{"compound": "amorphous-phase In₂O₃", "system": "O atom (bonded to 4 In at 2.15 to 2.37 Å), defect-free, quenched sample 4", "method": "HSE06 on r2SCAN geometries", "remark": "such values missed their lab check; a learned potential made the glass", "nuclear quadrupole coupling constant C_Q of ¹⁷O [MHz]": -1.77}
{"compound": "reaction Ru(C6H6)(tmm)(g) + 10 HCOOH(g) → Ru(s) + 20 CO(g) + 16 H2(g)", "system": "tmm: trimethylenemethane", "method": "r2SCAN+rVV10//rev-vdW-DF2", "remark": "this method missed its lab check, putting depositions too far uphill", "ZPE-uncorrected reaction energy (electronic energies only) [eV]": 25.25, "Gibbs reaction energy at 200 °C, all gases at 1 bar each [eV]": 4.47, "Gibbs reaction energy at 300 °C, all gases at 1 bar each [eV]": 1.01, "Gibbs reaction energy at 400 °C, all gases at 1 bar each [eV]": -2.48}
{"compound": "*WOBr₃ → *WOBr₂ + *Br over W(110)", "method": "harmonic transition-state theory on rev-vdW-DF2", "remark": "this method missed its lab check on barriers; the barrier may be too low, as DFT didn't follow the whole path; the path may not begin at the reactant's pose; DFT didn't follow the whole path", "log10 of the reverse reaction rate per site in s⁻¹ at unit coverages and 300 °C": 8.2}
{"compound": "methyl-functionalized amorphous SiO₂ (model of SiOCH) with 2.8 Si-CH₃/nm² and 1.4 OH/nm²", "system": "reaction Ru(tmm)(CO)3 → Ru(tmm)(CO)2* + CO (Ru(tmm)(CO)3 = tricarbonyl(trimethylenemethane)ruthenium) at a full inhibitor layer of HCOOH (bound by HCOOH + OH* → CHO2* + H2O; 1.4 per nm²), 1.45 nm² cell", "method": "ωB97M-V//r2SCAN+rVV10", "remark": "not checked against measurements; one patch of a glass that a learned potential made; the slab may have a lower form", "reaction energy from the separated reactants to the adsorbed products [eV]": 0.59, "reaction energy from the separated reactants to the separated products [eV]": 0.82}
{"compound": "α-AlF₃ (011̄2) surface with one additional AlF₃ unit on it", "system": "reaction AlBr* + F* + SiBr4(g) → AlBr2* + SiFBr3(g) at the added Al atom (originally bonded to 5 F), 1.92 nm² cell", "method": "rev-vdW-DF2//r2SCAN+rVV10", "remark": "not checked against measurements; a state may be metastable", "reaction energy ΔE for taking up the ligand [eV]": -0.06}
{"compound": "Si(110):H", "system": "reaction H* + H* → H2(g) (recombinative desorption) at two top atoms that surface each other across a trough (Ge-H and Ge-H), 1.25 nm² cell", "method": "transition-state theory on r2SCAN+rVV10", "remark": "this method missed its lab check on barriers", "log10(k/s⁻¹) at 400 °C": 0.9, "log10(k/s⁻¹) at 600 °C": 4.1, "log10(k/s⁻¹) at 800 °C": 6.1, "log10(k/s⁻¹) at 1000 °C": 7.5}
{"compound": "hydroxylated monoclinic HfO2(-111), with 2.3 terminal OH and 2.3 bridging OH per nm², after adsorbing 0.8 HF per nm²", "system": "1.31 nm² cell", "method": "r2SCAN+rVV10", "avg. Bader partial charge, added H on 1 O [e]": 0.65, "mean H-O bond distance for added H coordinated to 1 O [angstrom]": 1.019}
{"compound": "the (11-22) twin boundary in WC-type MoP", "method": "DFT-PBEsol", "remark": "not checked against measurements", "interfacial energy of the grain boundary [J m-2]": 0.971}